{"formula": "aqueous-phase conversion of [Sr(C4H5O6)(H2O)7]⁺ to [Sr(C4H4O6)(H2O)6] with release of H2O and H⁺", "case": "ligand, in any protonation state: L-tartrate", "xc": "ωB97M-V/C-PCM//B3LYP-D4 with no outer waters and a literature proton hydration energy", "remark": "the same calculation in ωB97M-V/SMD missed its lab check", "−log₁₀ Ka (T = 25 °C)": 2.6}
{"formula": "gas-phase dissociative electron attachment e⁻ + Ta(CH2SiMe3)Cl4 → TaCl4⁻ + CH2SiMe3", "xc": "PBE0-D3(BJ)//ωB97X-D3(BJ)", "remark": "not checked against measurements; a ground state's spin is unsure", "thermochemical onset at 0 K [eV]": 0.80}
{"formula": "Zr(NMe2)4 adsorbed on bare bixbyite In2O3(111)", "case": "molecular adsorbate, areal density 0.56 nm⁻²", "xc": "ωB97M-V//r2SCAN+rVV10", "remark": "not checked against measurements", "binding energy to the surface (negative if bound) [eV]": -3.58}
{"formula": "second saddle point on the pathway for aqueous-phase Si–N cleavage by HF in a Si(NHSiH3)2(NH2)–NHSiH3 cluster representing silicon nitride", "case": "3 further explicit waters, etchant at 1 mol/L, associative path; at this point: 2 H transfers", "xc": "B3LYP-D4/C-PCM", "unsigned wavenumber of the imaginary mode [cm^-1]": 873}